DFT results

BSE on r²SCAN gives kesterite ZnCu2GeS4 in I-4 (element: S) a Bethe-Salpeter exciton binding energy Eb of the first S 1s absorption peak of 0.6 eV and a S K-edge XLD of 0.02 Mb.